First-principles data

r²SCAN+rVV10 gives ZrBr4 on clean Cu(111) (1.14 intact molecules per nm²) a min. d(Zr–Cu), adsorbate Zr to surface Cu of 2.42 Å, a min. d(Br–Cu), adsorbate Br to surface Cu of 2.58 Å and a largest change in Br-Zr bond length on adsorption of 0.198 Å.